1. rhombohedral GaInMgO$_{4}$(11$\bar{2}$0) [R3m], t$_{film}$ = 5.1 Å: GGA-PBE specific surface energy 1.12 J m⁻²